First-principles data

Pt-Ag compound PtAg3 [Pm-3m, no. 221], under 8 GPa
functional: EAM (force field)
lowest zone-center optical phonon frequency (negative if imaginary): 121.1 cm-1

δ-Al3Pd2, +1% equibiaxial strain in (11-20)
functional: WC
near-Fermi-level density of states (DOS, window half-width ≈ 0.2 eV): 0.237 states/eV per atom

Th4N4I3Br [I4mm, no. 107]
functional: PET-MAD-S 1.6 (machine-learned potential)
V/N: 26.6 Å³/atom

Ti-Co-Ni-Al compound Ti2Co3NiAl6 [I4mm, no. 107], under 6 GPa
functional: HISS
V/N: 12.2 Å³/atom

IrAsTe [Pmn21], +2% biaxial strain in the (100) plane
functional: SevenNet-0 (machine-learned potential)
remark: without LO-TO splitting
ω_max(Γ): 209 cm-1

Ti-Pt-Au compound TiPtAu [I4mm, no. 107]
functional: DFT-LDA
near-Fermi-level density of states (DOS, window half-width ≈ 0.2 eV): 0.481 states/eV per atom
average vF: 3.934 10⁵ m/s

Mn3ZnS2Te2 [R3m]
functional: N12
remark: not the ground state; doubtful: it includes the strain energy of another functional's geometry
formation energy from the elements: -0.03 eV/atom

CsCl-type CoSi, +4.5% shear, axes [001] and [110]
functional: r2SCAN+rVV10
magnetization M: 0.46 μB/atom